Computed values

When oxygen incorporated on the sulfur sublattice (O(S)) (site 3 of 3) in trigonal Pt5S3Se5Te2 (P3m1) (on 1 of 9 sublattice sites) is calculated with SevenNet-l3i5 (machine-learned potential) (remark: doubtful: it includes the strain energy of another functional's geometry), the substitution energy is 1.2 eV. We ran HSE06 hybrid DFT on nickel incorporated on the silicon sublattice (Ni(Si)) in hexagonal BaSi2 (P6/mmm) (on 1 of 24 sublattice sites) (remark: doubtful) and found that its substitution energy is -1.6 eV. When tungsten incorporated on the calcium sublattice (W(Ca)) in fluorite CaF2 (on 1 of 8 sublattice sites) is calculated with GGA-PBEsol, the substitution energy is 11.4 eV. When platinum incorporated on the nickel sublattice (Pt(Ni)) in tetragonal Ir3Ni (P4/mmm) (on 1 of 8 sublattice sites) is calculated with GGA-PBEsol, the substitution energy is 0.3 eV. When sulfur incorporated on the arsenic sublattice (S(As)) (site 2 of 2) in monoclinic AsIn4P2Sb (Cm) (on 1 of 4 sublattice sites) is calculated with GGA-PBEsol, the substitution energy is -0.2 eV. We ran r2SCAN meta-GGA on bismuth incorporated on the antimony sublattice (Bi(Sb)) (site 5 of 7) in monoclinic Al3In4Sb7 (Cm) (on 1 of 21 sublattice sites) and found that its substitution energy is 0.4 eV. When zinc incorporated on the iron sublattice (Zn(Fe)) in rhombohedral Co3FeNi3Pt (R-3m) (on 1 of 4 sublattice sites) is calculated with r2SCAN meta-GGA, the substitution energy is 0.2 eV. We ran PET-OMat-S (machine-learned potential) on Pt substituting for Pd in Mg5Pd (P31m) (1 in 12) and found that its substitution energy is -0.5 eV. We ran PET-OMat-S (machine-learned potential) on selenium incorporated on the germanium sublattice (Se(Ge)) in monoclinic Ge2N2O (Cm) (on 1 of 12 sublattice sites) and found that its substitution energy is 4.5 eV. We ran DFT-LDA on phosphorus incorporated on the selenium sublattice (P(Se)) (site 2 of 2) in trigonal CrS4Se2V2 (P3m1) (on 1 of 8 sublattice sites) (remark: doubtful: it includes the strain energy of another functional's geometry) and found that its substitution energy is 1.4 eV. When selenium incorporated on the tellurium sublattice (Se(Te)) (site 1 of 2) in triclinic S3Sn2Te (P1) (on 1 of 4 sublattice sites) is calculated with PET-OMAD-S (machine-learned potential) (remark: doubtful: it includes the strain energy of another functional's geometry), the substitution energy is -0.5 eV. We ran HSE06 hybrid DFT on yttrium incorporated on the gold sublattice (Y(Au)) in yuanjiangite (AuSn) (on 1 of 16 sublattice sites) (remark: doubtful: it includes the strain energy of another functional's geometry) and found that its substitution energy is -0.2 eV. When Sb substituting for As (site 1 of 2) in Hf2As (P31m) (1 in 9) is calculated with optPBE-vdW, the substitution energy is 1.6 eV. When tungsten incorporated on the palladium sublattice (W(Pd)) in delta-Al3Pd2 (on 1 of 18 sublattice sites) is calculated with MS-PBEl (remark: doubtful: it includes the strain energy of another functional's geometry), the substitution energy is 3.9 eV. When yttrium incorporated on the indium sublattice (Y(In)) in monoclinic In2O7Si2 (C2/m) (on 1 of 8 sublattice sites) is calculated with SG4 (remark: doubtful: it includes the strain energy of another functional's geometry), the substitution energy is -5.3 eV. When Nb substituting for Ti in delta′-Ti2N (I41/amd) (1 in 20) is calculated with r2SCAN+rVV10+SOC (remark: doubtful: it includes the strain energy of another functional's geometry), the substitution energy is 0.8 eV. When rhenium incorporated on the ruthenium sublattice (Re(Ru)) in trigonal Ba3NiO9Ru2 (P-3m1) (on 1 of 4 sublattice sites) is calculated with r2SCAN meta-GGA (remark: not the ground state; doubtful), the substitution energy is -2.6 eV. When titanium incorporated on the rhodium sublattice (Ti(Rh)) in B2 AlRh (Pm-3m) (on 1 of 16 sublattice sites) is calculated with GGA-PBEsol, the substitution energy is 2.3 eV. We ran r2SCAN meta-GGA on lead incorporated on the titanium sublattice (Pb(Ti)) in orthorhombic N4Ta2TiZr (Pmm2) (on 1 of 4 sublattice sites) and found that its substitution energy is 7.3 eV. When bismuth incorporated on the scandium sublattice (Bi(Sc)) (15-fold site) in hexagonal Sc5Si3 (P63/mcm) (on 1 of 20 sublattice sites) is calculated with PET-OMat-S (machine-learned potential), the substitution energy is 1.8 eV. We ran r2SCAN meta-GGA on aluminum incorporated on the germanium sublattice (Al(Ge)) (next to 4 Ge and 4 Hf) in tetragonal AgGe2Hf (P4/nmm) (on 1 of 16 sublattice sites) and found that its substitution energy is 0.0 eV. We ran r2SCAN meta-GGA on bismuth incorporated on the copper sublattice (Bi(Cu)) in delafossite CuInO2 (R-3m) (on 1 of 7 sublattice sites) and found that its substitution energy is 1.2 eV. We ran PBEsol+D3(BJ) on lead incorporated on the tin sublattice (Pb(Sn)) in orthorhombic Br4Na2Sn (Cmmm) (on 1 of 4 sublattice sites) (remark: doubtful: it includes the strain energy of another functional's geometry) and found that its substitution energy is -0.3 eV. We ran PET-OMat-S (machine-learned potential) on zinc incorporated on the lithium sublattice (Zn(Li)) in monoclinic FLiO4SiSr2 (P21/m) (on 1 of 4 sublattice sites) and found that its substitution energy is 3.8 eV. When bismuth incorporated on the selenium sublattice (Bi(Se)) in orthorhombic CdCu2S2Se2Sn (Fmm2) (on 1 of 8 sublattice sites) is calculated with GGA-PBEsol, the substitution energy is 1.7 eV. We ran r2SCAN+rVV10 on La substituting for Sr in SrCaGe (P31m) (1 in 9) and found that its substitution energy is 0.2 eV. When mercury incorporated on the aluminum sublattice (Hg(Al)) (6-fold site) in trigonal Al3Pt2 (P-3m1) (on 1 of 18 sublattice sites) is calculated with r2SCAN meta-GGA (remark: doubtful), the substitution energy is 2.4 eV. When bismuth incorporated on the hafnium sublattice (Bi(Hf)) in rhombohedral HfMoN6Nb4 (R3) (on 1 of 4 sublattice sites) is calculated with GGA-PBEsol, the substitution energy is 7.8 eV. We ran r2SCAN+rVV10 on barium incorporated on the potassium sublattice (Ba(K)) in tetragonal KNbO4Rb2 (I-42m) (on 1 of 4 sublattice sites) and found that its substitution energy is -0.3 eV. When iridium incorporated on the molybdenum sublattice (Ir(Mo)) in alpha-MoTe2 (on 1 of 8 sublattice sites) is calculated with rev-vdW-DF2, the substitution energy is 1.6 eV. We ran PET-OMat-S (machine-learned potential) on Sc substituting for Pu in PuRu2Si2 (I4/mmm) (1 in 5) and found that its substitution energy is 0.1 eV. We ran r2SCAN meta-GGA on gold incorporated on the nickel sublattice (Au(Ni)) in tetragonal MgNiSi (P4/nmm) (on 1 of 8 sublattice sites) and found that its substitution energy is 1.1 eV.